{"compound": "intermetallic Zr6VCrMn8", "space_group": "I4/mmm, no. 139", "method": "DFT-PBEsol", "remark": "doubtful", "net magnetic moment [μB per atom]": 0.17}
{"compound": "C6H18Cr2N12", "space_group": "R-3, no. 148", "method": "optB86b-vdW", "net magnetic moment [μB per atom]": 0.16}
{"compound": "intermetallic Mn2FePtNi8", "space_group": "Cm, no. 8", "system": "(100)-plane biaxial strain: +1.6%, cell clamped out of plane", "method": "DFT-PBEsol", "net magnetic moment [μB per atom]": 1.22}
{"compound": "intermetallic NbRuCo4", "space_group": "F-43m, no. 216", "method": "DFT (LDA)", "net magnetic moment [μB per atom]": 0.51}